- tetragonal Sn$_2$OS$_3$ (I4$_1$/acd): r2SCAN+rVV10 ρ 3.61 g/cc, decomposition energy ΔE$_d$ (compound minus competing phases) 238 meV atom⁻¹, cohesive energy 3.81 eV per atom
- orthorhombic LiLuO$_2$ (Pnma): r²SCAN ρ 7.53 g/cc, decomposition energy ΔE$_d$ (compound minus competing phases) -27 meV atom⁻¹, cohesive energy 6.04 eV per atom